W3MoCr2 (space group P4/mmm) by r2SCAN+rVV10 => mean atomic volume 14.3 Å³/atom
Au7Ga4Y3 (space group P-1), substitutional mercury impurity at the gallium site (5-fold site), 1 of 8 replaced by DFT (PBEsol) => near-Fermi-level density of states (DOS, window half-width ≈ 0.4 eV) 0.485 states/eV per atom
O8Sr2Zr3(110) surface (space group C2/m), 16.9 Å thick film by DFT-LDA => CBM depth below vacuum 1.90 eV
NbRh3 (space group Pm-3m), substitutional copper impurity at the rhodium site, dopant: Cu, 4.17% by HISS => near-Fermi-level density of states (DOS, window half-width ≈ 0.4 eV) 0.395 states/eV per atom
2Ha-Se2Ta, substitutional gadolinium impurity at the tantalum site, 1 of 8 replaced by HSE06+D3(BJ) (remark: doubtful: it includes the strain energy of another functional's geometry) => substitutional energy -0.86 eV
RuCo4Ag3 (space group P1) by BEEF-vdW => near-Fermi-level density of states (DOS, window half-width ≈ 0.4 eV) 1.007 states/eV per atom, spin polarization near the Fermi level -53.05 %, largest local spin magnetic moment μ_spin 1.718 μB
NbSn2Te8Zr (space group Pm) by r2SCAN+D3(BJ) => mean atomic volume 31.5 Å³/atom
HfS3Se3Sn2, substitutional lead impurity at the tin site (next to 4 S and 2 Se) in a sheet, dopant: Pb, 16.7% by r2SCAN meta-GGA => CBM depth below vacuum 5.88 eV
Al3Co3GaIr (space group Pmmm) by PET-OMat-S (machine-learned potential) => formation energy per atom -0.60 eV per atom
CoIr(100) surface (space group Pnma), 9.1 Å thick film by r2SCAN+rVV10 => magnetic moment 1.24 μ_B/atom
Nb4Ti(100) surface (space group C2/m), 13.4 Å thick film by HSE06 hybrid DFT (remark: doubtful: it includes the strain energy of another functional's geometry) => surface energy γ 2.55 J/m2
Au2InSn (space group Pmmn), (100) surface, 4.2 Å film by r2SCAN meta-GGA => near-Fermi-level density of states (DOS, window half-width ≈ 0.2 eV) 0.429 states/eV per atom
VRu, (110) film, about 8 Å thick by HSE06 hybrid DFT => theoretical bandgap 0.00 eV
NiFe2Se4 (space group C2/m) by r2SCAN meta-GGA (remark: doubtful) => minimum interatomic distance 2.459 angstrom
CoAu3Al6 (space group P3m1), (11-20) surface, 6.3 Å film by DFT (PBEsol) => surface energy γ 1.27 J/m2
CoNi5 (space group P-6m2), (11-20) surface, 7.3 Å film by HSE06 hybrid DFT (remark: doubtful: the run may have ended in a false, metastable or unconverged electronic or spin state) => workfunction 4.15 eV
N2OTi6 (space group P-31m), neutral titanium interstitial, 27-atom simulation cell by r2SCAN meta-GGA => near-Fermi-level density of states (DOS, window half-width ≈ 0.4 eV) 0.591 states/eV per atom
MoNb6(100) surface (space group C2/m), 15.3 Å thick film by r2SCAN meta-GGA => surface energy γ 2.44 J/m2
NTiZr2 (space group P63/mmc) by DFT (PBEsol) => near-Fermi-level density of states (DOS, window half-width ≈ 0.2 eV) 0.945 states/eV per atom
Cs2Ga2P2O (space group C2/m) by r2SCAN meta-GGA => formation energy per atom -0.98 eV per atom
Y4CuIn (space group P21/m) by DFT (PBEsol) => theoretical bandgap 0.00 eV
Co5FeNi2(100) surface (space group I4/mmm), 3.5 Å thick film by EAM (force field) => surface energy γ 2.02 J/m2
CsO4Rb2Tc (space group I-42m) by vdW-DF2 (remark: doubtful: it includes the strain energy of another functional's geometry) => formation energy per atom -1.91 eV per atom
MoNb8V2, thin (100)-oriented layer, thickness: approx. 8 Å, indexing: ordered cell by DFT (PBEsol) => cell parameter a 4.533 angstrom, b-axis lattice constant 5.311 angstrom, average nearest-neighbor distance 2.614 angstrom, z_max − z_min of the atomic positions 6.088 angstrom
AlBGa2N4 (space group P-42m), substitutional silicon impurity at the boron site, 1 of 4 replaced by r2SCAN meta-GGA => substitutional energy 0.68 eV
SeZn4Zr3 (space group I4/mcm), substitutional magnesium impurity at the zinc site, 1 of 16 replaced by HSE06 hybrid DFT => near-Fermi-level density of states (DOS, window half-width ≈ 0.4 eV) 0.415 states/eV per atom
Pt9NiSi5 (space group I-4m2) by DFT (PBEsol) => near-Fermi-level density of states (DOS, window half-width ≈ 0.4 eV) 0.318 states/eV per atom
Sn3Ge5 (space group P-4m2), Al substituting for Ge (next to 2 Ge and 2 Sn), 1 in 20 by r2SCAN meta-GGA => near-Fermi-level density of states (DOS, window half-width ≈ 0.4 eV) 0.124 states/eV per atom
Ca2KRbSb2 (space group P4mm) by vdW-DF2 => me* 0.21 m_0
AuS2ScSeSn(010) surface (space group Cmcm), 21.0 Å thick film by vdW-DF2 => ionization potential (IP) 5.17 eV
LaYGa2 (space group P4/mmm) by DFT (PBEsol) => bulk elastic modulus 65 GPa
GeSSe7Sn3 (space group P3m1), substitutional bromine impurity at the selenium site (site 6 of 7), 1 of 21 replaced by r2SCAN+rVV10 (remark: doubtful: it includes the strain energy of another functional's geometry) => substitutional energy -0.35 eV